rev-vdW-DF2 gives a SrCaAu2Ga2(11-20) slab (P-3m1, #164) (4.6 Å thick film) a work function of 3.43 eV.
r2SCAN+D3(BJ)-ATM gives sulfur replacing nitrogen in B5N4P (I-4, #82) (site fraction 1/16) a substitution energy of 5.03 eV.